Calculated properties

With r2SCAN+rVV10, we obtain for AlBrMgSe2 (No. 156) a volume of 25 Å³ per atom.